DFT results

- Sn7WO16(010) surface [Immm]: PBEsol surface energy 0.8 J/m²